First-principles data

CdHgSSe (space group Cm), neutral Se vacancy (next to 3 Cd and 1 Hg), 32-atom cell, from the pure elements by LDA (remark: doubtful: it includes the strain energy of another functional's geometry) => ΔE$_{f}$ 2.5 eV
Ti$_{2}$Si$_{3}$C$_{5}$ (space group I$\bar{4}$m2, #119), Hf$_{Ti}$ defect, site fraction 1/10 by DD-r2SCANH => calculated maximum bandgap in the neighbourhood of the Fermi energy 0.980 eV, calculated E$_{gap}$ (HOMO-LUMO) 0.980 eV
Ti$_{2}$Nb$_{2}$CN$_{3}$ (space group P4mm, #99) by rev-vdW-DF2 (remark: doubtful: it includes the strain energy of another functional's geometry) => formation enthalpy -1.4 eV per atom
rhombohedral BaBiO$_{3}$, Ga$_{Bi}$ defect (site 1 of 2), site fraction 1/6 by HSE06 => calculated maximum bandgap in the neighbourhood of the Fermi energy 0.641 eV, calculated E$_{gap}$ (HOMO-LUMO) 0.415 eV
Sn$_{7}$SiC$_{4}$Ge$_{4}$ (space group Cm, #8) by PBEsol => average volume per atom 21 A^3/atom
ScGe$_{2}$Sb$_{3}$Te$_{8}$ (space group Cm, #8), nanosheet, thickness 1 layer by HSE12 (remark: doubtful) => valence band maximum below the vacuum level 4.7 eV
HfFe$_{6}$Sn$_{6}$(10$\bar{1}$1) surface (space group P6/mmm, #191), slab thickness = 8.1 Å by r²SCAN (remark: not the ground state) => calculated electronic band gap 0.0 eV
LaCN$_{2}$F (space group Cmcm, #63) by SG4 => calculated maximum bandgap in the neighbourhood of the Fermi energy 2.621 eV, calculated E$_{gap}$ (HOMO-LUMO) 2.621 eV